DFT results

Within HSE03, Al$_{2}$InGaTe$_{4}$ (I222, No. 23) (remark: doubtful: it includes the strain energy of another functional's geometry) is found to have a mixing enthalpy with respect to I-42m In$_{3}$GaTe$_{4}$ and I-42m Al$_{3}$GaTe$_{4}$ of -47.32 meV per atom.